Calculated properties

formula & space group & method & average distance between Co and its 12 nearest neighbours [Å] \\
\hline
orthorhombic NiCoPdPt & Imma, #74 & DFT (r2SCAN) & 2.660 \\